{"formula": "Al vacancy near the interface of pseudomorphic Al0.25Ga0.75N on GaN(0001)", "case": "4.2 Å into the Al0.25Ga0.75N from interface 1, the Ga face, (0001), of GaN against Al0.25Ga0.75N, at a site bonded to 4 N, Fermi level at the VBM of GaN, against fcc Al", "xc": "r²SCAN", "remark": "one site in one model; a broken-symmetry spin state; not checked against measurements", "E_f (q = +1) [eV]": 9.29}
{"formula": "amorphous indium-gallium oxide (3:1 In:Ga)", "case": "In atom (bonded to 5 O; to 4 O without the defect; 2.99 Å from the defect) at interstitial H (charge -1; as a hydroxyl; nearest metals In at 2.6 Å, In at 2.6 Å, In at 3.0 Å, In at 3.0 Å and Ga at 3.2 Å)", "xc": "LAK on r2SCAN geometries", "remark": "such values missed their lab check, which had only other elements; a learned potential made the glass; it may ionize in a larger cell; metals trap two of the electrons, and in HSE06 such forms are almost never as stable as charge +1; includes a lasting rearrangement of the glass", "¹¹⁵In NMR quadrupolar coupling parameter C_Q [MHz]": 305}
{"formula": "beta-Si3N4", "sg": "P63/m", "case": "Si on N's site next to Ti on Si's site, charge +3, spin 1, on the N site with 3 Si at a mean 1.74 Å, about Cs symmetry, nucleus: Si with 4 N at 1.72 to 1.78 Å, 3.99 Å from the atom with the most spin, mean of 2 alike", "xc": "HSE", "remark": "the isotropic part lacks core polarization", "²⁹Si isotropic hyperfine coupling constant [MHz]": -4.95, "anisotropic HF interaction constant b for ²⁹Si (defined by A∥ = a + 2b) [MHz]": -0.48}
{"formula": "bare β-Ga2O3 (010) surface", "case": "surface O atom (bonded to 3 Ga, and to Al of the adsorbate; 0.1 Å above the adsorbate-free surface's top heavy atom) beside reacted AlMe2(OiPr) (split into C4H10AlO (on Ga and O) and CH3 (on Ga)), coverage 0.73 per nm²", "xc": "r2SCAN on r2SCAN+rVV10 geometries", "remark": "the surface is metastable, as it has a lower form; other products may be lower", "Bader atomic charge q(O) in the electronic ground state [e]": -1.36, "final-state Bader charge of O, including the core-hole charge [e]": -0.83}
{"formula": "hafnium nitride", "sg": "Fm-3m, #225", "case": "germanium diffusion by exchange with a vacancy, on Hf's site, paired with a vacancy of Hf", "xc": "RPBE on r2SCAN geometries", "remark": "not checked against measurements; activation energies built on it missed their lab check", "migration barrier in all three dimensions [eV]": 3.05, "E_saddle,max (solute hops) − E_min (solute–vacancy pair) [eV]": 0.79}
{"formula": "cadmium selenide", "sg": "P63mc, #186", "case": "substitutional Cl solute on the Se site at the (0001) deformation fault (I2), charge +1", "xc": "r2SCAN (VASP)", "net atomic charge of Cl from Bader analysis, site nearest the fault plane [e]": -0.7, "closest chlorine–cadmium contact at the position nearest the plane of the fault [angstrom]": 2.827, "off-site shift Δr(Cl) at the site closest to the fault [angstrom]": 0.01, "QTAIM charge of Cl at a site remote from the fault [e]": -0.7, "shortest nearest-neighbour distance d(Cl–Cd) at a site remote from the fault [angstrom]": 2.830, "off-center displacement of Cl far from the fault [angstrom]": 0.01}
{"formula": "glassy GeSe", "case": "one He atom, at one cell's lowest site, centred 3.56 Å from the nearest atom of the undisturbed glass, closest contact He to Se 3.56 Å, at rest", "xc": "r2SCAN+rVV10", "remark": "a learned potential made the glass", "harmonic wavenumber ν̃ of the highest-frequency guest mode in a rigid glass matrix [cm-1]": 110, "2nd highest harmonic eigenfrequency of the guest with the glass immobilised [cm-1]": 80, "3rd highest harmonic frequency of the guest (host atoms fixed) [cm-1]": 70}
{"formula": "aqueous conversion of [Zr(C6H5O)(OH)3(H2O)2] (distorted octahedral, singlet, ligand bound by 1 phenolic O) to [Zr(C6H5O)(OH)3(H2O)] (trigonal bipyramidal, singlet, ligand bound by 1 phenolic O)", "case": "balanced by liquid water; ligand, in any protonation state: phenolate", "xc": "LC-ωPBE-D3(BJ)/SMD//B3LYP-D4 with no outer waters", "remark": "not checked against measurements", "standard ΔG at 25 °C [kJ mol⁻¹]": 16.2}
{"formula": "film of HfO2 on SiO2-covered Si(001)", "case": "Si atom (bonded to 1 H at 1.60 Å, 2 O at 1.67 to 1.75 Å and 2 Si at 2.32 to 2.38 Å; bonded to the added H; 0.5 Å into the Si from the Si/SiO2 interface at the channel's upper face) at interstitial H (charge -1; 0.9 Å into the Si from the Si/SiO2 interface at the channel's upper face) in a stack", "xc": "HSE06 ΔSCF", "remark": "atoms' shifts narrowly missed their lab check; one small model of the interface; the frozen core made Si's shifts 12% too large in test molecules", "ΔEB(Si 2p) relative to the same atom in the defect-free system [eV]": -1.19}
{"formula": "O diffusion along the Σ5 (310)[001] symmetric tilt grain boundary in bcc Nb", "xc": "r²SCAN", "remark": "this method missed its lab check", "relative energy of substitutional O, referenced to the most stable O state there [eV]": 1.30, "relative energy of interstitial O, referenced to the most stable O state there [eV]": 0.00}
{"formula": "cubic yttrium oxide", "case": "N_{O}-Si_{Y} pair, charge -1, spin 1/2, on the Y site with 6 O at a mean 2.28 Å, about C1 symmetry, nucleus: O with 4 Y at 2.21 to 2.30 Å, 4.17 Å from the atom with the most spin", "xc": "HSE", "remark": "this charge is never the stable one; the sign means little, as η is near 1", "¹⁷O nuclear quadrupole coupling e²Qq/h [MHz]": 0.79, "ηQ": 0.93}
{"formula": "2H-aluminum nitride", "case": "Re_{Al} center, net spin 0 μB at charge 0 and 1 μB at charge -1, in a metastable form at charge -1", "xc": "DD-r2SCAN", "remark": "such values missed their lab check", "Eem for electron capture at q = 0 (vertical, if radiative) [eV]": 0.81, "vertical defect-to-conduction-band transition energy, initial charge -1 [eV]": 2.37, "vertical transition energy for radiative hole capture, initial charge state -1 [eV]": 4.28, "vertical valence-band-to-defect transition energy, initial charge 0 [eV]": 5.84}